Co1 Fe2 Mn1 Ni8 (C2/m, monoclinic) (+1% strain applied along the [100] axis) was studied in MEAM (force field), where its energy relative to the unstrained cell equals 0.779 meV/atom and its uniaxial stress, positive in tension equals 2.209 GPa.